DFT results

gaseous In(allyl)2, name: bis(allyl)indium | ωB97M-V//ωB97X-D3(BJ) | change in the cation's energy on relaxing from the neutral's geometry: -0.74 eV | change in the anion's energy on relaxing from the neutral's geometry: -0.38 eV